Simulation summary

| crystal | space group | functional | result |
|---|---|---|---|
| Mn2RhIr | I4/mmm | r2SCAN | density of states at the Fermi level with spin-orbit coupling 0.63 per eV per atom; E_coh with spin-orbit coupling 4.97 eV per atom |
| Y₁₁Pt₄Ga₉ | Cmmm, #65 | r2SCAN | density of states at the Fermi level with spin-orbit coupling 0.47 per eV per atom |
| BaIrSn₅ | P4/mmm, #123 | r2SCAN | density of states at the Fermi level with spin-orbit coupling 0.29 per eV per atom |
| Hf4PtGe | P4/mcc | r2SCAN | density of states at the Fermi level with spin-orbit coupling 0.79 per eV per atom |
| Sc3PtAg2 | P4/mmm | r2SCAN | density of states at the Fermi level with spin-orbit coupling 0.63 per eV per atom |
| Rb2BiTeO6 | R-3m | r2SCAN | density of states at the Fermi level with spin-orbit coupling 0.16 per eV per atom |
| Ag12Ga6Sn | R-3 | r2SCAN | density of states at the Fermi level with spin-orbit coupling 0.28 per eV per atom |
| HfTaGe | P4/nmm | r2SCAN | density of states at the Fermi level with spin-orbit coupling 0.36 per eV per atom |